Computed values

alpha-GaN, (B_Ga–Mn_Ga) defect complex, charge +2, spin 1, about Cs symmetry, nucleus: Mn with 4 N at 1.69 to 1.85 Å, part of the defect and with the most spin by hybrid DFT (HSE06) (remark: transition-metal guests' couplings missed their lab check; the orbital term is left out, and may be large) => principal ⁵⁵Mn hyperfine value (smallest in size) -27.2 MHz, principal ⁵⁵Mn hyperfine value (middle in size) -65.0 MHz, principal ⁵⁵Mn hyperfine value (largest in size) -138 MHz, core-polarization part of the isotropic ⁵⁵Mn hyperfine coupling -265 MHz